Computed values

At the DFT (r2SCAN) level, cadmium-doped germanium (Fd-3m) with a substitutional dopant concentration of 6.8×10²⁰ cm⁻³ (1.56 at.%) (periodic array of neutral dopants, at the undoped r2SCAN lattice, no spin-orbit coupling, conduction band edge taken at L) (remark: not checked against measurements) shows a shift on doping of the lowest level into which the valence band edge splits of -0.655 eV, a spectral weight of the lowest level into which the valence band edge splits of 18 %, a shift on doping of the second-lowest level into which the valence band edge splits of 0.275 eV and a spectral weight of the second-lowest level into which the valence band edge splits of 80 %.
At the TASK on r²SCAN geometries level, GaN (P63mc) with Sn on 2.78% of the N sites (1.2×10²¹ cm⁻³) (periodic array of neutral dopants, at the undoped r2SCAN lattice, no spin-orbit coupling) (remark: not checked against measurements) shows a shift on doping of the lowest level into which the valence band edge splits (majority spin) of -0.122 eV, a spectral weight of the lowest level into which the valence band edge splits (majority spin) of 79 %, a shift on doping of the second-lowest level into which the valence band edge splits (majority spin) of 1.752 eV and a spectral weight of the second-lowest level into which the valence band edge splits (majority spin) of 11 %.
According to TASK on r²SCAN geometries, GaN:Hf (P6₃mc) with [Hf] = 6.1×10²⁰ cm⁻³ (1.39% of Ga sites) (periodic array of neutral dopants, at the undoped r2SCAN lattice, no spin-orbit coupling) (remark: not checked against measurements) has a shift on doping of the lowest level into which the valence band edge splits of -0.387 eV, a spectral weight of the lowest level into which the valence band edge splits of 8 %, a shift on doping of the second-lowest level into which the valence band edge splits of -0.018 eV and a spectral weight of the second-lowest level into which the valence band edge splits of 89 %.
According to HSE06 on r²SCAN geometries, Se-doped 4H-SiC (P6₃mc, 3.0×10²¹ cm⁻³, 6.25% of Si sites substituted) (periodic array of neutral dopants, site beside 4 C (quasi-cubic), at the undoped r2SCAN lattice, site symmetry m, no spin-orbit coupling) (remark: not checked against measurements; another form is close in energy, and other methods may prefer it) has a shift on doping of the lowest level into which the valence band edge splits of -0.096 eV, a spectral weight of the lowest level into which the valence band edge splits of 44 %, a shift on doping of the second-lowest level into which the valence band edge splits of 0.025 eV and a spectral weight of the second-lowest level into which the valence band edge splits of 39 %.